Calculations on the gas-phase reaction ZrH4 + H2S → ZrH3(SH) + H2 with ωB97M(2)//PBE0-D3(BJ) (remark: not checked against measurements; the reactants first form a complex; the barrier from the reactants' complex may be much higher) yield an enthalpy of activation at 298 K (one step, relative to separated reactants) of -26.8 kJ/mol.
Calculations on the gas-phase reaction SiCl3OCH(CH3)2 → CH3CHCH2 + SiCl3OH with ωB97M(2)//PBE0-D3(BJ) (remark: the same calculation in ωB97M-V missed its lab check on main-group barriers) yield a ΔH‡(298 K), single step of 224.1 kJ/mol.
Calculations on the gas-phase reaction CrO2(OiPr)2 → CrO2(OH)(OiPr) + propene with r2SCAN-D4//PBE0-D3(BJ) (remark: not checked against measurements) yield a one-step activation enthalpy at 298 K of 198.4 kJ/mol.
Calculations on the gas-phase reaction TaCl4(NEtMe) → TaCl4(NHMe) + C2H4 with ωB97M-V//PBE0-D3(BJ) (remark: not checked against measurements) yield a one-step activation enthalpy at 298 K of 262.2 kJ/mol, a single-step Gibbs free energy barrier at 298 K and 1 bar of 259 kJ/mol, a single-step Gibbs free energy barrier at 500 K and 1 bar of 257 kJ/mol and a single-step Gibbs free energy barrier at 700 K and 1 bar of 254 kJ/mol.
With ωB97M(2)//ωB97M-V, we obtain for the gas-phase reaction WO2(OtBu)2 → WO2(OH)(OtBu) + Me2C=CH2 (remark: not checked against measurements) a one-step activation enthalpy at 298 K of 182.3 kJ/mol.
With r2SCAN-D4//ωB97X-D3(BJ), we obtain for the gas-phase abstraction SiH2Cl2 + CF3 → SiHCl2 + CHF3 (remark: the same calculation in ωB97M-V missed its lab check on activation energies) an enthalpy of activation at 298 K (doublet pathway, from separated reactants) of 6.5 kJ/mol.
With ωB97M(2)//PBE0-D3(BJ), we obtain for the gas-phase reaction Hf(NHEt)(NMe2)3 → Hf(NH2)(NMe2)3 + C2H4 (remark: not checked against measurements) a one-step activation enthalpy at 298 K of 276.3 kJ/mol.
Calculations on the gas-phase reaction TiCp(OMe)3 + H2 → TiCpH(OMe)2 + MeOH with CCSD(T)//PBE0-D3(BJ) (remark: not checked against measurements) yield an enthalpy of activation at 298 K (one step, relative to separated reactants) of 146.9 kJ/mol.